DFT results

crystal & space group & case & method & remark & result \\
\hline
SrPbTi2O6 & C2/m, No. 12 & V_{O}× defect (site 6 of 6), 40-atom cell, from the pure elements & r2SCAN+rVV10 & - & formation energy E_f 4.49 eV \\
Ni8In2P & P4/mmm, No. 123 & Te_{P} defect, 1 in 4 & BEEF-vdW & - & D(E) averaged from about 0.4 eV below to about 0.4 eV above EF 0.812 states/eV per atom \\
Au3InSnBi & R3, No. 146 & V_{Sn}× defect, 24-atom cell & HSE06 & - & D(E) averaged from about 0.4 eV below to about 0.4 eV above EF 0.337 states/eV per atom \\
SrMgAl3 & I-4m2 & neutral Al vacancy (4-fold site), 45-atom cell & r²SCAN & - & average outward movement of the atoms coordinating the defect site 0.080 angstrom; largest host-atom relaxation distance 0.087 angstrom \\
Mg2ZrO4 & C2/m, No. 12 & V_{Mg}× defect, 42-atom cell & HISS & - & calculated width of the largest electronic gap close to EF 3.247 eV; calculated energy gap between occupied and unoccupied states 2.984 eV; cell spin magnetic moment 2 μ_B; max. atomic spin moment ms 0.746 μ_B \\
Rb2HfF6 & P-3m1 & Ca substituting for Rb, 1 in 6 & PBEsol & - & substitution energy E_sub 1.35 eV \\
RuNi3SiGe & Pm & - & MS-PBEl & doubtful: it includes the strain energy of another functional's geometry & enthalpy of formation -0.41 eV per atom \\
Sc2In3Ga3N8 & P3m1, No. 156 & Cd_{Ga} defect (site 1 of 3), 1 in 12 & HSE06 & doubtful: a missing or small moment may come from starting with too little spin, or none & substitution energy E_sub 3.64 eV \\
(110) Hf2RuZn surface & P4/mmm, No. 123 & 11.4 Å film & r2SCAN+SOC & - & D(E) averaged from about 0.2 eV below to about 0.2 eV above EF 0.477 states/eV per atom \\
Co5Pt6Ni & Immm & neutral Ni-on-Co antisite (site 2 of 3), 36-atom cell, from the pure elements & r²SCAN & - & formation energy E_f -0.11 eV \\
BeHg3TeS3 & Amm2, No. 38 & - & PBEsol & - & enthalpy of formation -0.28 eV per atom \\
CaPdF4 & I4/mcm, No. 140 & Bi_{Ca} defect, 1 in 4 & WC & doubtful: it includes the strain energy of another functional's geometry & substitution energy E_sub 5.43 eV \\
RuRhZnSn & F-43m & (110) surface, 8.7 Å film & PBEsol & - & work function 4.75 eV \\
La6CuSe5 & C2/m & (010) surface, 6.4 Å film & HSE06 & - & calculated bandgap energy 0.00 eV \\
Sc5IrIn4 & P4/mmm & (110) surface, 6.7 Å film & PBEsol & doubtful: a missing or small moment may come from starting with too little spin, or none & magnetic moment 0.00 μB per atom \\
MoNbSe4 & Pmma, No. 51 & - & rev-vdW-DF2 & - & D(E) averaged from about 0.4 eV below to about 0.4 eV above EF 0.582 states/eV per atom \\
zinc aluminum selenide (ZnAl2Se4) & I-42m, No. 121 & Sn_{Al} defect, 1 in 10 & PBEsol & - & substitution energy E_sub 2.01 eV \\
(100) YPd3Au4 surface & I4/mmm, No. 139 & 10.2 Å film & HSE12 & - & work function 4.47 eV \\
(110) CrMnRuAs surface & F-43m, No. 216 & 8.3 Å film & PBEsol & doubtful & D(E) averaged from about 0.2 eV below to about 0.2 eV above EF 0.885 states/eV per atom; spin polarisation in the vicinity of the Fermi level 32.61 %; max. atomic spin moment ms 3.217 μ_B \\
MoNiAu2 & P4mm, No. 99 & Ni_{Au}× defect (next to 8 Au and 4 Ni), 32-atom cell, from the pure elements & PET-OMat-S (machine-learned potential) & - & formation energy E_f 0.28 eV \\
(010) ZrTi2WN2 surface & Amm2, No. 38 & 3.5 Å film & LDA & - & work function 3.24 eV \\
Ta5W & Cmmm & (010) surface, 20.8 Å film & BEEF-vdW & doubtful: it includes the strain energy of another functional's geometry & E_surf 2.60 J m-2 \\
KAgC2 & P4/mmm, No. 123 & - & r²SCAN & - & volume 23.9 A^3/atom \\
rocksalt lanthanum nitride & - & - & MACE-MPA-0 (machine-learned potential) & - & GH 61.65 GPa; E_VRH 158.7 GPa; elastic modulus C11 194.0 GPa; elastic modulus C12 88.93 GPa; elastic modulus C44 68.62 GPa; Poisson's ratio νH in the Hill approximation 0.287 \\
(100) Cd3Zn2S3Te2 surface & I-4m2, No. 119 & 8.4 Å film & LDA & doubtful: it includes the strain energy of another functional's geometry & E_surf 0.41 J m-2 \\
MnRhP & Pnma, No. 62 & - & PBEsol+DMFT & - & calculated bandgap energy 0.00 eV \\
zeta-Cu10Sn3 & P63/m, No. 176 & Cd_{Sn} defect, 1 in 6 & SOGGA & doubtful & D(E) averaged from about 0.4 eV below to about 0.4 eV above EF 0.230 states/eV per atom \\
(100) HfZrBi surface & I4mm, No. 107 & 11.2 Å film & PBEsol & - & work function 3.72 eV \\
TaNb2Mo3 & Cmmm & (010) surface, 9.2 Å film & HISS+SOC & - & work function 4.82 eV \\
Ti3Ir2Ge3 & P-62m & (10-10) surface, 6.1 Å film & optB88-vdW & - & work function 4.77 eV \\
Zr2I5Cl & Amm2, No. 38 & - & PET-OMat-S+D3(BJ) (machine-learned potential) & - & GH 8.33 GPa; E_VRH 20.80 GPa; Poisson's ratio νH in the Hill approximation 0.249 \\
Ca4Au3Zn & Pmm2, No. 25 & - & HSE06 & - & calculated bandgap energy 0.00 eV \\